Simulation summary

compound	space group	method	shear modulus [GPa]	Young's modulus (Y) [GPa]
cubic LuBe2	Fd-3m	r²SCAN	66.7	158
cubic SmRu7	Fm-3m	GGA-PBE	113.3	292
TiW4C5	R-3m	r²SCAN	254	621
orthorhombic Ni3Sb	Pmmn	r²SCAN	58	157
orthorhombic BaReO4Cl	Pmn21	r²SCAN+rVV10	20	53
tetragonal TiPt4InSi	P4/mmm	r²SCAN	74	199
hexagonal zirconium monophosphide	-	r²SCAN	86	215
orthorhombic Ba(OH)2·H2O	Pmc21	r²SCAN+rVV10	18	48